Computed values

| Compound | Case | Theory | Remark | Shift of the vacuum level by the adsorbate (relative to the adsorbate-free surface) [eV] |
|---|---|---|---|---|
| hydroxylated anatase TiO2(001), with 4.7 terminal OH per nm² | intact adsorbed EtCOOH, coverage 0.78 per nm² | r²SCAN on r²SCAN+rVV10 geometries | the real surface's full reconstruction is left out | -0.59 |
| clean α-Al2O3(0001) slab | intact adsorbed SnCl4, adsorbed at a surface density of 0.73 × 10¹⁴ per cm² | r²SCAN on r²SCAN+rVV10 geometries | partly dissociated, with a bond stretched by over 18%; at best metastable, as a reacted form is lower | 1.08 |
| fluorinated monoclinic HfO2(-111), with 18.3 F per nm² | intact adsorbed AlCl3, coverage 0.76 per nm² | r²SCAN on r²SCAN+rVV10 geometries | the surface is metastable, as it has a lower form; a bond of the surface opens | -0.21 |
| clean (110) surface of GaAs | reacted NF3 (split into FN (on As and Ga) and 2 × F (on Ga)), adsorbed at a surface density of 0.74 × 10¹⁴ per cm² | r²SCAN on r²SCAN+rVV10 geometries | other products may be lower | 0.65 |